Computed values

Nb3Ag (space group Pm-3m) (on the lattice of Zr3Ag) was studied in GGA-PBE, where its theoretical band gap equals 0.00 eV. Measurements on unstrained Nb3Ag (phase not stated) find a band gap of 0 eV (a metal, no gap).

MnCo (space group Pm-3m) was studied in SCAN, where its mean density of states in a window of roughly ±0.2 eV centred on E_F equals 0.780 states/eV per atom, its Fermi-surface average of v_F equals 3.465 10⁵ m/s, its electron spin polarization in an energy window around E_F equals 74.29 % and its maximum spin magnetic moment on a single atom equals 3.055 Bohr magnetons.